La₂Mn₂O₃Se₂ (No. 139) | DFT (r2SCAN) | bulk elastic modulus: 83 GPa